nickel germanide (#129), ε_biax = -1.5% in the (110) plane by SCAN+rVV10 => calculated band gap 0.00 eV
Nb₂V₂CN₃ (#10) by DFT-r2SCAN => electron-phonon coupling constant λ 0.517, electrons' mean free path at 300 K 3.721 nm
SrCdOTe (#186) by r2SCAN+D3(BJ)-ATM => static dielectric constant 11.4
r-BN (R3m), +2% biaxial strain in the (0001) plane by rev-vdW-DF2 => energy relative to the unstrained cell 22.57 meV/atom, mean in-plane stress, positive in tension 19.57 GPa
Li2HfZn3 (P4/mmm) by DFT-PBEsol => density of states within about 0.2 eV of the Fermi level 0.502 states/eV per atom
RbGeP (#160) by WC => volume 26.3 Å³/atom
CaOF (#12) by DFT-PBEsol => static dielectric constant 8.3
magnetite (Fe3O4) (Fd-3m), +1.5% uniaxial strain along [001] by SevenNet-0 (machine-learned potential) => lowest optical phonon at the zone centre (negative if imaginary) -435.5 cm⁻¹